crystal & case & theory & remark & result \\
\hline
otherwise H-covered Si(001)-2×1 & reaction Ge2H6(g) → GeH3* + GeH3* (dissociative adsorption; GeH3 goes to the Si atom and GeH3 to the Ge atom) at the two atoms of one dimer (bare Si and bare Ge), 2.36 nm² cell & transition-state theory on rev-vdW-DF2//r²SCAN+rVV10 & r2SCAN+rVV10 missed its lab check on barriers; a lower path may exist & log10 of the rate constant of crossing the barrier in s⁻¹ (from the adsorbed state, 800 °C) 9.6; log10 of the rate constant of crossing the barrier in s⁻¹ (from the adsorbed state, 1000 °C) 10.1 \\
Si(111) covered by 1 ML H (one per top Si atom) & etch step (*Si)SiF3 + HF(g) + HF(g) → *SiH + HF(g) + SiF4(g) (HF breaking the last Si-Si back bond, with a second HF as the proton's relay; once the site has reacted with 2 HF), surface unit cell of 1.15 nm² & transition-state theory on r²SCAN+rVV10 & this method missed its lab check on barriers & log10 of the rate constant of crossing the barrier in s⁻¹ (from the adsorbed state, 25 °C) -13.7; log10 of the rate constant of crossing the barrier in s⁻¹ (from the adsorbed state, 250 °C) -2.7; log10 of the rate constant of crossing the barrier in s⁻¹ (from the adsorbed state, 600 °C) 3.2 \\
α-cristobalite SiO2(101) with 4.9 single silanols per nm² & reaction W(CO)6 → W(CO)5* + CO (neutral ligand's displacement), 1.63 nm² cell & transition-state theory on HSE06-D3(BJ)//r²SCAN+rVV10 & not checked against measurements & log10 of the rate constant of crossing the barrier in s⁻¹ (from the adsorbed state, 300 °C) -0.4; log10 of the rate constant of crossing the barrier in s⁻¹ (from the adsorbed state, 400 °C) 1.6 \\